tetragonal Ba<sub>4</sub>As<sub>2</sub>O(110) deposited on orthorhombic GeS(100) / r²SCAN+rVV10 with HSE06 band edges / valence offset (film less substrate) 1.39 eV / conduction offset (film less substrate) 0.83 eV
NbSi<sub>2</sub>/CdTe(001) / r²SCAN with HSE06 band edges (remark: this method failed a lab check: a barrier's change between two contacts on one III–V crystal; this method failed a lab check: a barrier's change between two nitrides or other such compounds on Si or Ge) / electron barrier 0.52 eV / hole barrier 0.72 eV
film of orthorhombic Pd<sub>7</sub>Se<sub>4</sub>(010) on cubic AlP(100) / r²SCAN+rVV10 / shortest distance across 2.29 Å / interface dipole -0.27 eV
film of orthorhombic RuAs<sub>2</sub>(001) on monoclinic V<sub>2</sub>O<sub>5</sub>(001) / r²SCAN+rVV10 / work of separation 1.13 J/m² / shortest distance across 1.87 Å / interface dipole -2.57 eV
Ni(111) deposited on BiOCl(001) / r²SCAN+rVV10 (remark: this method failed a lab check: a work of adhesion's change between two substrates) / work of separation 0.50 J/m² / work of adhesion (at most twice the metal's surface energy) 0.50 J/m² / contact angle 143 degrees
Pnma NiSi(001) on P63/mmc Ti2GaC(0001) / r²SCAN+rVV10 / work of separation 4.35 J/m² / shortest distance across 2.38 Å / contact potential -0.14 eV
amorphous SiO<sub>2</sub>/largely crystalline HfO<sub>2</sub> with an oxide layer whose cations are 75% Nb and 25% Ge / DFT-r2SCAN (remark: a learned potential made the glass) / threshold shift -0.160 V / added thickness 3.223 Å / energy per cation from its crystalline oxide 0.102 eV
Fm-3m SrF2(111) on Pm-3m NiAl(111) / r²SCAN+rVV10 (remark: this method missed its lab check) / static permittivity of the film along the normal 6.38
Ti(0001) deposited on LiYF<sub>4</sub>(101) / r²SCAN+rVV10 / spacing 1.47 Å
amorphous SiO<sub>2</sub>/largely crystalline HfO<sub>2</sub> with an oxide layer whose cations are 75% Po and 25% Ra / r²SCAN with HSE06's opening (remark: a learned potential made the glass) / calculated slab gap 3.503 eV
Pd(001) deposited on PtCoO<sub>2</sub>(01−12) / r²SCAN+rVV10 / work of separation 2.36 J/m² / work of adhesion (at most twice the metal's surface energy) 2.36 J/m² / contact angle 83 degrees / spacing 1.83 Å
Al<sub>0.4375</sub>Ga<sub>0.5625</sub>N–In<sub>0.125</sub>Al<sub>0.875</sub>N heterointerface (substrate: GaN(0001)) / HSE06+SOC / electron barrier from the first layer into the second 0.136 eV / calculated first layer's gap 4.003 eV / calculated second layer's gap 4.338 eV
film of tetragonal CdSiAs<sub>2</sub>(110) on orthorhombic LaScO<sub>3</sub>(100) / r²SCAN+rVV10 / work of separation 1.44 J/m² / shortest distance across 1.67 Å / interface dipole 1.41 eV
GdSi on InGaP2(110) / DFT-r2SCAN / interface energy -1.02 J/m²
Ir in place of Ni at the interface of NiSi(010) on Si(001), 0.84×10¹⁴ per cm² / DFT-r2SCAN (remark: an idealized interface; this method failed its lab check) / segregation energy (from the interior of NiSi) -0.44 eV / shift of the electron barrier (doped less clean) 0.03 eV
Rh(111) deposited on Sn-terminated CaSnO<sub>3</sub>(010) / r²SCAN+rVV10 with HSE06 band edges / electron barrier 1.76 eV